DFT results

Calculations on Ag substituting for In in Sc2Pd4ZnIn in R-3m (1 in 4) with GGA-PBEsol yield a D(E) averaged from about 0.4 eV below to about 0.4 eV above EF of 0.557 states/eV per atom.